DFT results

Q: What does MACE-MPA-0 (machine-learned potential) give for Ga4P2NAs (Pm)?
A: The ΔE_mix vs. Pmm2 Ga4P3As and Pmm2 Ga4N3As is 58.92 meV/atom.